First-principles data

Bi2Pt2O7 (Fd-3m), O vacancy, site 8a at 0.12 0.12 0.12
functional: r2SCAN with HSE06 band edges
remark: further charges may be stable
number of unpaired spins in charge state +2: 0.00
number of unpaired spins in charge state +1: 1

alpha-PbO2-type titania, O self-interstitial
functional: DD-RSH-CAM
ε(+2/0) − E_v: 1.72 eV
E_c − ε(+2/0): 3.16 eV
ε(0/-2) − E_v: 3.22 eV
E_c − ε(0/-2): 1.66 eV

BiIn2GaS6 (P21/m), H interstitial defect
functional: r2SCAN+rVV10 with HSE06 band edges
ε(+1/-1) − E_v: 1.87 eV
E_c − ε(+1/-1): 0.84 eV

CaLaAgTe3 (P21/m), N on Te's site, site 2e at 0.58 0.25 0.34
functional: r2SCAN+rVV10 with HSE06 band edges
remark: further charges may be stable
ε(+1/-1) − E_v: 0.11 eV
E_c − ε(+1/-1): 1.14 eV

magnesium metaborate (C2/c), (100) facet, B-terminated, with 2 O beneath
functional: DFT (r2SCAN)
tensile surface stress τ averaged over in-plane directions: 1.9 N/m

TiCl2F (Immm)
functional: r2SCAN+U+rVV10
computed bandgap energy: 1.69 eV

InGaZnO4 (P2/m), Li on Zn's site next to W on In's site, an ordered alloy
functional: hybrid DFT (HSE06)
ε(+2/+1) − E_v: 2.33 eV
E_c − ε(+2/+1): 0.65 eV
ε(+1/0) − E_v: 2.97 eV
E_c − ε(+1/0): 0.01 eV

wurtzite zinc(II) sulfide (P63mc), (10-10) facet, ZnS-terminated, with ZnS beneath
functional: DFT (r2SCAN)
surface formation energy: 0.50 J/m^2

Ba5CaTe6 (C2/m), (010) surface, ending in 2 Ba over 2 Te, from the bulk band edges
functional: r2SCAN+rVV10
CBM depth below vacuum: 2.46 eV

La3TiBi5 (P63/mcm), (0001) facet, La3Bi3-terminated, with TiBi2 beneath and, on the other side, TiBi2-terminated, with La3Bi3 beneath
functional: r2SCAN+rVV10
surface energy γ̄ (mean of top and bottom surfaces): 0.99 J/m^2
mean direction-averaged surface stress (tensile positive): 0.3 N/m

InSbO4 (P21/c), O vacancy, site 4e at 0.17 0.17 0.37
functional: r2SCAN with HSE06 band edges
remark: further charges may be stable
number of unpaired spins in charge state +2: 0.00
number of unpaired spins in charge state +1: 1
number of unpaired spins in charge state 0: 0.00

Ba4MgSi2N6 (Fddd), Si on Mg's site
functional: r2SCAN with HSE06 band edges
remark: further charges may be stable
ε(+2/+1) − E_v: 1.66 eV
E_c − ε(+2/+1): 0.90 eV
ε(+1/0) − E_v: 1.71 eV
E_c − ε(+1/0): 0.85 eV

Ca2ZrTiSi2O10 (P-1), La on Ca's site
functional: r2SCAN with HSE06 band edges
remark: further charges may be stable
number of unpaired spins in charge state +1: 0.00
number of unpaired spins in charge state 0: 1

Ge5Te4Se (I4/mmm), (310) facet, Ge5Te4Se-terminated, with Ge5Te4Se beneath
functional: r2SCAN+rVV10
tensile surface stress τ averaged over in-plane directions: -0.2 N/m

zinc-blende SiGe, pair made of an As-on-Si substitution and an As-on-Si substitution, ordered alloy structure
functional: DFT (r2SCAN)
remark: As_Si–As_Si(+2) can rearrange into a lower defect; As_Si–As_Si can rearrange into a lower defect
lowest total energy found for defects 5.55 Å apart minus that of the nearest pair in the +2 charge state: -0.07 eV

NaDySe2 (R-3m), self-trapped electron
functional: r2SCAN+rVV10
remark: no self-trapped carrier was found
self-trapping energy E_ST: 0.00 eV